Calculated properties

At the DFT-r2SCAN level, Te on As's site in zinc-blende GaAs [F-43m] (charge +1) (remark: such values missed their lab check; one k-point can split like atoms by about 0.3 eV) shows an initial-state As 3d BE shift vs. the perfect crystal (avg. of 2 atoms, 4.0 Å from defect center) of 0.27 eV and an initial-state As 3d BE shift vs. the perfect crystal (avg. of 9 atoms, 4.1 Å from defect center) of 0.27 eV.